crystal; symmetry; case; method; remark; result
atomic O coadsorbed with Cp on Mo(321) (Cp preadsorbed at 2.4 per nm²); -; slab cell with a surface area of 1.67 nm²; rev-vdW-DF2; the layer has a lower arrangement that the search missed; "net Bader charge of the adsorbate -1.09 e; change in work function due to adsorption 0.01 eV; highest-frequency harmonic mode of the adsorbate 513 cm⁻¹"
amorphous oxide of Ga and Zn in the atomic ratio 2:1; -; "Zn atom (bonded to 4 O; 2.96 Å from the defect) at interstitial H (charge -1; as H on metal; nearest metals Ga at 1.6 Å, Zn at 2.5 Å, Zn at 3.0 Å, Zn at 3.1 Å and Zn at 3.2 Å)"; HSE06 on r²SCAN geometries; "such values missed their lab check; a learned potential made the glass; usually not the lowest form at this charge"; nuclear quadrupole coupling constant C_Q of ⁶⁷Zn 23.6 MHz
HfZrO4; Pc; Cr on Hf's site, polar orthorhombic phase, Hf and Zr in alternate (001) planes, charge +1, spin 1/2, about C1 symmetry, nucleus: O with 1 Cr at 1.83 Å, 1 Hf at 2.09 Å and 1 Zr at 2.24 Å, 1.83 Å from the atom with the most spin; DD-PBE0 on HSE06 geometries; may be spin-contaminated; "¹⁷O A_iso 3.90 MHz; ¹⁷O anisotropic hfi parameter (A∥ − a)/2 -5.48 MHz; CQ(¹⁷O) -3.90 MHz; Voronoi spin population of the atom 0.001 electrons"
the gas-phase protolysis Ta(OH)2F3 + H2O → Ta(OH)3F2 + HF; -; -; PBE0-D3(BJ)//ωB97X-D3(BJ); the same calculation in ωB97M-V missed its lab check on transition metals' reaction enthalpies; ΔH of reaction at 298 K 37.2 kJ mol⁻¹
α-cristobalite SiO2(101) with 4.9 F per nm²; -; "etch step (*O)2SiF2 + F(g) → (*O)SiF3 + *O• (F• breaking the Si-O back bond, from the Si side; once the site has reacted with 1 HF), 1.63 nm² cell"; transition-state theory on ωB97M-V//r²SCAN+rVV10; "r2SCAN+rVV10 missed its lab check on barriers; a barrierless path may exist; semilocal DFT tends to lower or remove radicals' barriers"; log10(k/s⁻¹) from the adsorbed state at 25 °C 9.5
diamond(100)-(2×1), with one H on each dimer atom; -; etch step (*C)2(*CH)CH + HF(g) + HF(g) → (*C)2(*CH)CF + HF(g) + H2(g) (HF replacing H, with a second HF as the proton's relay), 1.01 nm² cell; transition-state theory on rev-vdW-DF2//r²SCAN+rVV10; "r2SCAN+rVV10 missed its lab check on barriers; the saddle may be that of another motion"; "log10(k/s⁻¹) for barrier crossing from the adsorbed state at 25 °C -33.4; log10(k/s⁻¹) for barrier crossing from the adsorbed state at 250 °C -13.5; log10(k/s⁻¹) for barrier crossing from the adsorbed state at 600 °C -2.8"
zinc-blende gallium phosphide; F-43m, No. 216; phosphorus antisite on the gallium site (P_Ga), spin-polarized, total moment 0 μB at charge state +2 and 1 μB at charge state +1; DD-r²SCAN; -; "configuration coordinate displacement ΔQ for the +2/+1 transition 2.85 amu^½ Å; largest atom displacement on changing charge state, +2/+1 0.27 Å"
cobalt incorporated on the aluminum sublattice at the Σ5 (210) symmetric tilt grain boundary about [001] in CsCl-type NiAl; -; number of solute atoms per unit GB area = 1.36 nm⁻²; DFT-LDA; the functionals differ on the solute's moment; Co solute magnetic moment 0.75 μB
IGZO; P2/m, No. 10; substitutional nitrogen impurity at the oxygen site paired with a substitutional lithium impurity at the zinc site (N_O–Li_Zn), ordered cations, at the O site with nearest neighbours 2 Ga + 2 Zn (d_avg = 2.03 Å), spin moment 1 μB in the -1 charge state and 0 μB in the -2 charge state; DD-r²SCAN; "the pair isn't bound at some charges; such values missed their lab check"; luminescence band width at 0 K for capture of a hole by the defect with charge -2 0.48 eV
near-interfacial O_i defect in the a-HfO2/single-layer MoS2 heterostructure; -; 0.0 Å into the monolayer MoS2 from interface 2, bonded to 1 Hf + 1 S at charge 0, bonded to 1 Hf + 1 S at charge -2, Fermi level at the VBM of monolayer MoS2, against O2 molecules; HSE06+D3(BJ); "one site in one model; includes a wider rearrangement of the stack; not converged with the cell's size; not checked against measurements"; "defect formation energy in charge state 0 -0.95 eV; defect formation energy in charge state -1 1.08 eV; defect formation energy in charge state -2 3.02 eV"
TaN; Fm-3m; (110) surface, 15.5 Å slab, relaxed in the 1×1 cell, a cut that shares one atomic plane's atoms between the two sides, with N outermost on one side and Ta on the other, on the side cut with N outermost, for the N atom 1.65 Å below the outermost atom; r2SCAN meta-GGA; "in r2SCAN the structure is unstable, or nearly so, even before it's strained; may depend on the slab's thickness; r2SCAN probably overstates the clean faces' magnetism; the clean faces are a reconstruction, which may need heat to form; the slab may have begun to change phase, so it may depend on the thickness; the slab has begun to turn into another phase"; "out-of-plane displacement Δz from the bulk site (positive outward) -0.25 Å; lateral displacement relative to the bulk-terminated position 0.12 Å; QTAIM atomic charge -1.60 e; shortest N-Ta interatomic distance 2.073 Å"
Rh(100) slab, initially bare, with H surface coverage of 20.9 atoms per square nanometre; -; reaction 1/2 H2(g) → H(surface), 1.15 nm² slab cell; rev-vdW-DF2//r²SCAN+rVV10; "r2SCAN+rVV10 missed its lab check; r2SCAN+rVV10's magnetism here may be an artefact"; "avg. reaction energy, zero to current coverage -0.43 eV; mean differential reaction energy over the coverage step from 13.9 per nm² to this coverage -0.31 eV"
C2H6 adsorbed on fluorinated anatase TiO2(101), with 5.2 terminal F and 5.2 bridging F per nm²; -; coverage 0.86 per nm², intact; r²SCAN+rVV10; -; "shortest nonbonded H···Ti distance between adsorbate H and surface Ti 3.47 Å; largest C-H bond length change upon adsorption 0.001 Å; largest change in C-C bond length on adsorption 0.000 Å"
cubic BN (F-43m) with Sn on 6.25% of the B sites (5.3×10²¹ cm⁻³); -; periodic array of neutral dopants, at the undoped r2SCAN lattice, no spin-orbit coupling; TASK on r²SCAN geometries; not checked against measurements; EF relative to the CB edge (undoped host, equal number of excess electrons, jellium countercharge) 1.211 eV
GeSe (amorphous); -; reaction Ge-Se + HF → Ge-F + H-Se of one molecule with one Ge-Se bond, lowest located in a site search for this bond type; rev-vdW-DF2 on r²SCAN+rVV10 geometries; "the same calculation in r2SCAN+rVV10 missed its lab check on reaction energies; a learned potential made the glass"; overall reaction energy from the free gas molecule and guest-free glass to the product (negative if downhill) -0.11 eV
amorphous oxide of In and Zn in the atomic ratio 5:1; -; "O atom (bonded to 4 In; 3.02 Å from the defect) at an O vacancy holding one H (charge +1; as H on metal; the missing O was bonded to 4 In; nearest metals In at 2.1 Å, In at 2.2 Å, In at 2.2 Å, In at 2.4 Å and In at 3.8 Å)"; HSE06 on r²SCAN geometries; "such values missed their lab check; a learned potential made the glass; includes a lasting rearrangement of the glass"; NQCC C_Q for ¹⁷O 2.38 MHz